First-principles data

According to ωB97M-V/SMD//B3LYP-D4, the transition state in the aqueous cleavage of the Mo-N bond of MoO2(OH)-NHMoO2OH (a cluster model of the oxidised surface of a nitride of Mo) by water (3 further explicit waters, in pure water, hydrolysis; at this point: Mo-N breaks) has a WBI(Mo–N_leaving) of 0.05, a net atomic charge of the molybdenum centre from intrinsic atomic orbitals of 1.94 e and a leaving N atom charge (IAO) of -0.94 e.